First-principles data

Be (P6₃/mmc) by AM05 → electronic density of states near the Fermi level (within about 0.2 eV) 0.059 states/eV per atom
AuZn₃ (Pm3̄m) by r²SCAN (remark: without LO-TO splitting) → highest-frequency Γ mode without LO–TO splitting 178 cm⁻¹
TaWMo (Fmm2) by LAK → electronic density of states near the Fermi level (within about 0.2 eV) 0.475 states/eV per atom, mean carrier speed at the Fermi energy 7.125 10⁵ m/s
Sr₂HfPbO₆ (Fm3̄m) by LDA → me* 0.33 m_0
InGa₃Al₂Sb₆ (Cm), uniaxial [010] strain of -0.8% by PBEsol → elastic strain energy 0.478 meV atom⁻¹, uniaxial stress (tension positive) -0.609 GPa
La₂O₂Se (P3̄m1), uniaxial [0001] strain of +2% by PBEsol → average strain perpendicular to the loading direction -0.550 %
Fe₃PtPd₄ (P4/mmm) by MACE-MPA-0 (machine-learned potential) → lowest zone-centre optic mode frequency (negative when imaginary) 81.43 cm⁻¹
ordered W₀.₇₅Mo₀.₂₅Se₂ (Imm2), (010) plane strained biaxially by -2.25%, remaining dimensions unchanged by TPSS (remark: doubtful) → me* 0.39 m_0
HfZrTi2Si8 (Amm2), +1% biaxial strain in the (001) plane by r²SCAN → lattice parameter a 7.290 Å, cell parameter along the b axis 3.634 Å, unit cell dimension c 14.06 Å, crystallographic density Dx 5.261 g/cc, mean nearest-neighbor separation 2.544 Å, shortest Ti–neighbor distance in the first coordination shell 2.630 Å
BiPb₂NbO₆ (Pmm2) by MACE-MPA-0 (machine-learned potential) (remark: without LO-TO splitting) → highest-frequency Γ mode without LO–TO splitting 813 cm⁻¹
SbTaCl₈ (P2) by PBE+D3(BJ) → hole effective mass mh* harmonically averaged over directions 1.838 m_0
MnFe₂Sn (P4/mmm) by LDA → electronic density of states near the Fermi level (within about 0.4 eV) 1.084 states/eV per atom, spin polarisation of the electronic states near the Fermi level -5.25 %, maximum local spin moment 2.678 Bohr magnetons